{"compound": "Zn2STe", "space_group": "P3m1", "system": "P3m1 order with 12% unlike pairs", "method": "Stillinger-Weber (force field)", "relative energy taking the P3m1 atomic ordering with 25% unlike-species pairs as zero [meV per atom]": -2.108}
{"compound": "PtSSe", "space_group": "P-3m1", "system": "P-3m1 order with 25% unlike pairs", "method": "PBE+D3(BJ)", "relative energy taking the P3m1 atomic ordering with 25% unlike-species pairs as zero [meV per atom]": 3.901}
{"compound": "CdZnS2", "space_group": "P3m1", "system": "P3m1 order with 38% unlike pairs", "method": "DFT-PBE", "relative energy taking the P3m1 atomic ordering with 25% unlike-species pairs as zero [meV per atom]": -0.061}
{"compound": "GaAlN2", "space_group": "P3m1", "system": "P3m1 order with 38% unlike pairs", "method": "DFT-PBEsol", "relative energy taking the P3m1 atomic ordering with 25% unlike-species pairs as zero [meV per atom]": 0.714}
{"compound": "TaSiC2", "space_group": "P3m1", "system": "P3m1 order with 12% unlike pairs", "method": "PET-OMat-S (machine-learned potential)", "relative energy taking the P3m1 atomic ordering with 25% unlike-species pairs as zero [meV per atom]": -51.94}
{"compound": "InGaN2", "space_group": "P3m1", "system": "P3m1 order with 38% unlike pairs", "method": "PBEsol+D3(BJ)", "remark": "doubtful: it includes the strain energy of another functional's geometry", "relative energy taking the P3m1 atomic ordering with 25% unlike-species pairs as zero [meV per atom]": 0.140}
{"compound": "NbSiC2", "space_group": "P3m1", "system": "P3m1 order with 12% unlike pairs", "method": "PET-OMAD-S (machine-learned potential)", "relative energy taking the P3m1 atomic ordering with 25% unlike-species pairs as zero [meV per atom]": -42.63}
{"compound": "HgZnSe2", "space_group": "P3m1", "system": "P3m1 order with 38% unlike pairs", "method": "DFT-r2SCAN", "relative energy taking the P3m1 atomic ordering with 25% unlike-species pairs as zero [meV per atom]": 0.301}
{"compound": "Ga4TeSe2S", "space_group": "P3m1", "system": "P3m1 order with 0% unlike pairs", "method": "optB86b-vdW", "remark": "doubtful: it includes the strain energy of another functional's geometry", "relative energy taking the P3m1 atomic ordering with 25% unlike-species pairs as zero [meV per atom]": -0.001}
{"compound": "HfSiC2", "space_group": "P3m1", "system": "P3m1 order with 38% unlike pairs", "method": "DFT-PBE", "remark": "doubtful: it includes the strain energy of another functional's geometry", "relative energy taking the P3m1 atomic ordering with 25% unlike-species pairs as zero [meV per atom]": 24.48}
{"compound": "TiSiC2", "space_group": "P63mc", "system": "P3m1 order with 50% unlike pairs", "method": "DFT-HSE06", "remark": "doubtful: it includes the strain energy of another functional's geometry", "relative energy taking the P3m1 atomic ordering with 25% unlike-species pairs as zero [meV per atom]": 47.95}
{"compound": "Cd2SSe", "space_group": "P3m1", "system": "P3m1 order with 12% unlike pairs", "method": "vdW-DF-C09", "remark": "doubtful: it includes the strain energy of another functional's geometry", "relative energy taking the P3m1 atomic ordering with 25% unlike-species pairs as zero [meV per atom]": -0.181}
{"compound": "SnSiC2", "space_group": "P3m1", "system": "P3m1 order with 12% unlike pairs", "method": "r²SCAN+rVV10", "remark": "doubtful: it includes the strain energy of another functional's geometry", "relative energy taking the P3m1 atomic ordering with 25% unlike-species pairs as zero [meV per atom]": 7.104}
{"compound": "InGaP2", "space_group": "P3m1", "system": "P3m1 order with 12% unlike pairs", "method": "revPBE+D3(BJ)", "remark": "doubtful: it includes the strain energy of another functional's geometry", "relative energy taking the P3m1 atomic ordering with 25% unlike-species pairs as zero [meV per atom]": 0.312}
{"compound": "MgZnO2", "space_group": "P3m1", "system": "P3m1 order with 12% unlike pairs", "method": "DFT-r2SCAN", "remark": "doubtful: it includes the strain energy of another functional's geometry", "relative energy taking the P3m1 atomic ordering with 25% unlike-species pairs as zero [meV per atom]": 0.971}
{"compound": "Ga3Al5N8", "space_group": "P3m1", "system": "P3m1 order with 38% unlike pairs", "method": "DFT-PBE", "remark": "doubtful: it includes the strain energy of another functional's geometry", "relative energy taking the P3m1 atomic ordering with 25% unlike-species pairs as zero [meV per atom]": -0.056}
{"compound": "Cd2STe", "space_group": "P63mc", "system": "P3m1 order with 50% unlike pairs", "method": "DFT-PBE", "remark": "doubtful: it includes the strain energy of another functional's geometry", "relative energy taking the P3m1 atomic ordering with 25% unlike-species pairs as zero [meV per atom]": 4.278}
{"compound": "Mg3MnZn2O6", "space_group": "P3m1", "system": "P3m1 order with 0% unlike pairs", "method": "rigid-ion Morse (force field)", "relative energy taking the P3m1 atomic ordering with 25% unlike-species pairs as zero [meV per atom]": -0.016}
{"compound": "InAlN2", "space_group": "P3m1", "system": "P3m1 order with 12% unlike pairs", "method": "PET-OMat-S (machine-learned potential)", "relative energy taking the P3m1 atomic ordering with 25% unlike-species pairs as zero [meV per atom]": -0.268}
{"compound": "HfSSe", "space_group": "P-3m1", "system": "P-3m1 order with 25% unlike pairs", "method": "DFT (LDA)", "remark": "doubtful: it includes the strain energy of another functional's geometry", "relative energy taking the P3m1 atomic ordering with 25% unlike-species pairs as zero [meV per atom]": -2.775}